Computed values

bare Co(0001), reaction Ru(tmm)(CO)3 → Ru(tmm)(CO)2* + CO* (Ru(tmm)(CO)3 = tricarbonyl(trimethylenemethane)ruthenium) at a full inhibitor layer of acetylacetone (enol) (bound by Hacac → C5H7O2* + ½ H2; 2.7 per nm²), 1.47 nm² cell, gas at 10 Pa by transition-state theory on optB88-vdW//r2SCAN+rVV10 (remark: not checked against measurements; from a constrained structure, not a true saddle; the inhibitors move aside, over an unknown barrier; with estimated vibrations) → Arrhenius activation energy of the reaction from the adsorbed state (250 °C) 1.34 eV, log10 of the rate constant of the reaction from the adsorbed state in s⁻¹ (250 °C) -0.4, log10 of the reverse rate constant in s⁻¹ (250 °C) 3.6, log10 of the forward rate per site in s⁻¹, ignoring the reverse reaction (250 °C) -8.8
(110) facet of MgF2, top Mg atom (originally bonded to 5 F) carrying 2 CO, 1.58 nm^2 surface supercell by r2SCAN+rVV10 (remark: a state may be metastable) → Bader charge of the Mg atom 1.79 e, total Bader charge of the ligands -0.02 e, outward displacement of the Mg atom 1.26 Å, length of the Mg atom's shortest bond to the surface 1.92 Å, number of the Mg atom's remaining bonds to the surface 4
isolated Be⁰–S⁰ atom pair, ΔE = E_pair − ΣE_atom, lowest electronic state identified by scalar-relativistic r2SCAN (remark: not checked against measurements) → interaction energy (0.7 Å apart) 73.81 eV, interaction energy (0.8 Å apart) 49.12 eV, interaction energy (0.9 Å apart) 32.97 eV, interaction energy (1 Å apart) 21.07 eV, interaction energy (1.1 Å apart) 12.14 eV, interaction energy (1.2 Å apart) 5.821 eV
amorphous In-Ga-Zn-O (In:Ga:Zn = 4:1:1), In atom (bonded to 4 O and 1 H; to 5 O without the defect; 2.03 Å from the defect) at an O vacancy holding one H (charge +1; as H on metal; the missing O was bonded to 4 In; nearest metals In at 2.0 Å, In at 2.1 Å, In at 2.2 Å, In at 2.8 Å and In at 3.7 Å) by LAK on r2SCAN geometries (remark: such values missed their lab check, which had only other elements; a learned potential made the glass) → quadrupole coupling C_Q of ¹¹⁵In 295 MHz
a-In-Zn-O (cation ratio In:Zn = 1:3), Zn atom (bonded to 4 O; 3.78 Å from the defect) at interstitial H (charge -1; as H on metal; nearest metals Zn at 1.7 Å, Zn at 1.7 Å, Zn at 2.6 Å, Zn at 2.6 Å and Zn at 2.7 Å) by DFT-r2SCAN (remark: such values missed their lab check; a learned potential made the glass; usually not the lowest form at this charge) → quadrupole coupling C_Q of ⁶⁷Zn 15.6 MHz, field-gradient asymmetry η 0.68
(0001) surface of β-Si3N4 covered with NH2 (6.0 nm⁻²) and NH (6.0 nm⁻²), reaction N-H* + AlMe2(OiPr) → N-AlMe2* + iPrOH (first ligand exchange), slab area 1.50 nm² per cell by r2SCAN+rVV10 → highest occupied level of the slab (after the step, with any gaseous product gone, relative to vacuum) -4.43 eV, lowest unoccupied level of the slab (after the step, with any gaseous product gone, relative to vacuum) -0.80 eV, change in the cell's outward dipole (after the step, with any gaseous product gone, from the surface before the step) -0.15 e Å
regular Si-Si bond with added H and OH near the interface of nitrided SiO2 on Si(001), located in Si, interface 1 at a distance of 1.2 Å by DFT-HSE06 (remark: one site in one model; its rebonding leaves an atom further out short of a bond; the defect moves or rebonds away from this site) → net spin moment (charge state -1) 1 μB, largest Hirshfeld spin of one atom, on Si (charge state -1) 0.52 μB
bare Ge(100), with buckled dimers (p(2×2)), Cl atom (bonded to Ge of the surface) of the adsorbed product of the step MoO2Cl2 → MoO2Cl* + Cl*, coverage 0.78 per nm² by r2SCAN ΔSCF on r2SCAN+rVV10 geometries (remark: not checked against measurements; the product may have lower forms) → core-level Cl 2p3/2 binding-energy shift (relative to Cl bonded to Mo in gaseous MoO2Cl2) -3.53 eV, initial-state part of the Cl 2p3/2 shift (relative to Cl bonded to Mo in gaseous MoO2Cl2) -1.46 eV, final-state (screening) part of the Cl 2p3/2 shift (relative to Cl bonded to Mo in gaseous MoO2Cl2) -2.07 eV
a single Ni adatom on bare AlN(10-10) by r2SCAN+rVV10 (remark: functionals disagree on its spin) → distance to the nearest N atom (at the easiest hop's saddle) 1.86 Å, height above the clean surface's outermost atom (at the easiest hop's saddle) 1.59 Å, Bader charge (at the easiest hop's saddle) -0.12 e, magnitude of its Hirshfeld spin moment (at the easiest hop's saddle) 0.35 μB
a-Al2O3 (F coverage: 7.2 nm⁻²), reaction F* + HfCl4 → Cl* + HfFCl3, A = 1.11 nm², P = 10 Pa by transition-state theory on rev-vdW-DF2//r2SCAN+rVV10 (remark: this method missed its lab check on sticking probabilities; a higher saddle may lie on the way; a lower path may exist; one patch of a glass that a learned potential made; other bonds change too; the saddle may be that of another motion; the slab has a lower form; with estimated vibrations) → log10 of the reverse rate constant in s⁻¹ (250 °C) 5.1, log10 of the reaction probability per collision (250 °C) -1.5
amorphous InGaZnO4 quenched at 3 K/ps, In atom (neighbours O at 2.08, 2.08, 2.15 and 2.20 Å; H at 1.82 Å; nearest metal In at 3.17 Å; 1.82 Å from the defect) at interstitial H (charge -1; as H on metal; nearest metals In at 1.8 Å, Ga at 2.7 Å, Zn at 2.9 Å, Ga at 2.9 Å and In at 2.9 Å) by LAK ΔSCF on r2SCAN geometries (remark: not checked against measurements; a learned potential made the glass; usually not the lowest form at this charge; includes a lasting rearrangement of the glass; without the cell's charged background, about 0.2 eV higher per unit of positive charge) → core-level In 3d binding-energy shift (relative to its element's mean in the defect-free film) -0.25 eV
WH4 + H⁺ + 2e⁻ channel in the electron ionization of gas-phase WH5 by PBE0-D3(BJ)//ωB97X-D3(BJ) (remark: not checked against measurements) → thermochemical threshold energy at 0 K 15.91 eV
polar orthorhombic Pca2₁ HfO2 with Y on an Hf site paired with a vacant O site at the 180° domain wall on (010), with the tetragonal pattern reversed and the polar layers in register, which is locally Pbca, charge +1, defect at (0, 0, 0) and (0.25, -0.25, 0.25) of the non-polar parent's cell, 3-fold O site, one defect per 53 Å² of wall, wall moving with oxygen staying in its cation tetrahedron by r2SCAN on r2SCAN+rVV10 geometries (remark: not checked against measurements; a lower path may be missing; uncorrected for its images' field, which can attract the wall) → barrier for the wall to step through the defect (easier direction) 0.516 eV, barrier for the wall to step through the defect (harder direction) 0.547 eV, highest overall climb for the wall to pass the defect (easier direction) 2.106 eV, highest overall climb for the wall to pass the defect (harder direction) 2.332 eV
tetragonal (P42/nmc) ZrO2 with Co on 9.38% of the cation sites and compensating vacancies on 4.69% of the O sites, stress-free, one quasi-random Zr29Co3O61 cell by DFT-r2SCAN (remark: the same calculation in r2SCAN+rVV10 missed its lab check; the tetragonal cell is distorted, and is tetragonal only on average) → mean static permittivity (at fixed strain) 34.9, lowest principal static permittivity (at fixed strain) 21.6, middle principal static permittivity (at fixed strain) 36.4, highest principal static permittivity (at fixed strain) 46.8
amorphous Ta2O5 with 4.7 OH/nm², reaction O-H* + MoCl5 → O-MoCl4* + HCl at a full inhibitor layer of (dimethylamino)trimethylsilane (bound by SiMe3(NMe2) + H* → SiC3H9* + C2H7N; 3.9 per nm²), simulation cell cross-section 1.27 nm² by HSE06-D3(BJ)//r2SCAN+rVV10 (remark: not checked against measurements; a surface atom is drawn up, over an unknown barrier; from a constrained structure, not a true saddle; one patch of a glass that a learned potential made; the slab has a lower form) → transition-state energy (relative to the separated reactants) 3.59 eV, activation barrier (from the adsorbed state) 4.24 eV, shift of the transition-state energy by the inhibitor (inhibited less uninhibited surface, each at its best site) 6.04 eV
the fourth transition state in the aqueous cleavage of the Si-Si bond of SiHF2-SiH3 (a cluster model of silicon) by HF2⁻, 3 further explicit waters, etchant at 1 mol/L, associative path; at this point: 2 H transfers by B3LYP-D4/C-PCM → Si-Si distance (bond to the leaving group) 5.104 Å, magnitude of the imaginary frequency 588 cm-1
wurtzite GaN alloyed with B at 8.33% of the cation sites, (0001) layer, +3% biaxial strain, one quasi-random Ga44B4N48 structure, lowest polarization-inversion path found with no constraint on the path, 48 formula units by DFT-r2SCAN (remark: not checked against measurements) → switching barrier 94.6 meV per formula unit
dissociation step *CH3C(CH)NC(CH3)(O)O → *CH3C(CH)N + *CH3C(O)O on the (111) facet of Cu by rev-vdW-DF2 (remark: this method missed its lab check) → activation barrier from the adsorbed reactant 0.34 eV
silanol-terminated SiO2 (α-cristobalite, (101) face) with 4.9 single ≡Si–OH sites per nm², O atom (in C3H7Cl2HfO; bonded to C and Hf) of the adsorbed product of the step O-HfCl3* + iPrOH → O-HfCl2(OiPr)* + HCl (earlier: HfCl4 binds at O-H and loses Cl as HCl), surface coverage 0.61 nm⁻² by r2SCAN ΔSCF on r2SCAN+rVV10 geometries (remark: not checked against measurements; the product may have lower forms) → core-level O 1s binding-energy shift (relative to O bonded to H and C in gaseous iPrOH) -1.51 eV, initial-state part of the O 1s shift (relative to O bonded to H and C in gaseous iPrOH) 0.58 eV, final-state (screening) part of the O 1s shift (relative to O bonded to H and C in gaseous iPrOH) -2.09 eV
diamond cubic Si (Fd-3m), Zn on Si's site, net spin 2 μB at charge 0 and 1 μB at charge -1 by HISS (remark: the spin is unsure; such values missed their lab check) → emission width at 0 K (electron capture at charge 0) 0.17 eV, emission width at 0 K (hole capture at charge -1) 0.12 eV
gaseous InMe(CF3)⁻, singlet, anion of: methyl(trifluoromethyl)indium by ωB97X-D3(BJ) → shortest In-C distance (center to ligand) 2.264 Å, longest In-C distance (center to ligand) 2.394 Å, C-In-C angle 89 degrees
gas-phase dissociative electron attachment e⁻ + allyl → C2H3⁻ + CH2, parent molecule: allyl radical by PBE0-D3(BJ)//ωB97X-D3(BJ) (remark: not checked against measurements) → thermochemical threshold energy at 0 K 4.81 eV
titanium at the coincidence-lattice interface of rhodium (111) with the tantalum-terminated (0001) face of WC-type TaN, 1 solute per 1.00 nm², 16:13 surface unit cell match, twist angle 13.9°, TaN strain 1.5% and 1.5% by DFT-r2SCAN (remark: not checked against measurements; an idealized interface, with no sites tried inside the TaN; the host has moments that may be an artifact; the conductor would break within itself first) → free-surface segregation energy from a substitutional site in bulk Rh (negative if bound) (solute on the Rh fracture surface) -0.31 eV
chlorine-containing Σ = 7 (321)[-111] symmetrical tilt boundary in face-centred cubic Rh, dopant on Rh site, 1.23 dopant atoms/nm² by r2SCAN + Landauer transport (remark: this method missed its lab check on pure metals' clean boundaries; may not be converged) → specific resistance added to the clean boundary's 0.019 fΩ m², specific resistance 0.523 fΩ m², mean electron reflection probability 54.7 %, Landauer conductance per area 1.047 ×10¹⁵ S/m²